First-principles data

[r2SCAN meta-GGA] calcium zirconium trioxide in R3̄, rhombohedral, oxygen-site nitrogen, 1 in 18: unit cell dimension a = 5.592 Å, length of lattice vector c = 15.26 Å, ⟨d_NN⟩ (dopant site, 4-fold coordination) = 2.309 Å, volume change per atom = 0.812 %
[HSE06 hybrid DFT] AgAl₇ in P4/mmm, tetragonal, neutral aluminum self-interstitial, 32-atom cell, Al-rich (remark: doubtful: it includes the strain energy of another functional's geometry): E_f = 2.59 eV
[DFT-LDA] nickel(II) aluminate in I4₁/amd, tetragonal, oxygen-site chlorine, 1 in 16: electronic DOS in a window of about ±0.4 eV centered on the Fermi energy = 0.452 states/eV per atom, spin polarisation near the Fermi level = -92.10 %, net spin magnetisation per cell = 6.991 μB, highest spin magnetic moment among all atomic sites = 1.489 μB
[HSE06 hybrid DFT] Nb2VAu in P4/mmm, (110) surface, 4.6 Å film: work function Φ = 4.15 eV
[r2SCAN meta-GGA] (1 0 0) NdIr₂Ge₂ surface in P4/nmm, tetragonal, 4.2 Å film: work function Φ = 4.08 eV
[HSE06 hybrid DFT] ScBiSe3 in P21/m: calculated electronic band gap = 1.58 eV
[r2SCAN meta-GGA] TaMnCoGa in F4̄3m, cubic: G_H = 132.3 GPa, Hill-averaged Young's modulus = 333.9 GPa, elastic stiffness coefficient c11 = 389.9 GPa, elastic stiffness coefficient c12 = 155.3 GPa, elastic stiffness coefficient c44 = 143.4 GPa, Poisson's ratio from the Hill-averaged bulk and shear moduli = 0.262
[DFT-LDA] Ag₇Al₃ in P1̄, triclinic, aluminum-site zinc (next to 12 Ag), 1 in 9 (remark: doubtful: it includes the strain energy of another functional's geometry): substitution energy = 0.30 eV
[r2SCAN+rVV10] Be2Zn3SSe4 in I-4m2, neutral Se interstitial, 50-atom cell, from the pure elements: E_f = 2.20 eV
[r2SCAN meta-GGA] MgZn3Se2Te2 in P3m1: unit cell dimension a = 8.413 Å, length of lattice vector c = 13.97 Å
[HSE06 hybrid DFT] IrAl₃ in P6₃/mmc, hexagonal (remark: doubtful: it includes the strain energy of another functional's geometry): enthalpy of formation = -0.82 eV atom⁻¹
[PET-MAD-S 1.6 (machine-learned potential)] (1 0 0) Au₈In surface in C2/m, monoclinic, 12.9 Å film: specific surface energy = 0.98 J m⁻²